## a shorted capacitor of wurtzite Al0.67Sc0.33N (0001) on Ti-ended TiN(111) and under W(110), 8 cation planes thick, ordered alloy with zigzag chains of the rarer cation, rock-salt TiN and bcc W strained to fit the film, abrupt single-domain model, polarized away from the top interface, at the interface that the polarization points toward
r²SCAN+rVV10 results
remark: not checked against measurements; the bottom electrode is strained by up to 5.6%
height of the first electrode layer above the film's outermost cations: 2.61 Å
buckling of the interfacial electrode plane: 0.23 Å
Bader charge per unit area of the electrode half nearer the interface: 0.01 e/nm²
average Bader charge of the film's outermost N atoms: -2.23 e
furthest extent of the film's nitrogen beyond its last cation layer towards the electrode: -0.51 Å

## a single Fe adatom at an A step (with a square microfacet) of Pt(111)
DFT-PBEsol results
shortest distance to an Pt atom at the bottom of the step: 2.44 Å
Bader charge at the step's foot: 0.77 e
Hirshfeld spin moment, absolute value, at the step's foot: 3.44 Bohr magnetons

## excess oxygen atom in a-Ti38B25N37, mean over cells, at the highest saddle of the easiest endless path
DFT-r2SCAN results
remark: a learned potential made the glass
oxygen–host closest-approach distance: 1.57 Å
CN(O): 3.7

## amorphous 10:1:1 indium-gallium-zinc oxide, In atom (bonded to 4 O; to 5 O without the defect; 2.76 Å from the defect) at interstitial H (charge +1; as a hydroxyl; nearest metals In at 2.6 Å, In at 2.6 Å, Zn at 2.7 Å, In at 2.8 Å and In at 3.3 Å)
LAK on r²SCAN geometries results
remark: such values missed their lab check, which had only other elements; a learned potential made the glass
quadrupole coupling constant C_Q of ¹¹⁵In: -265 MHz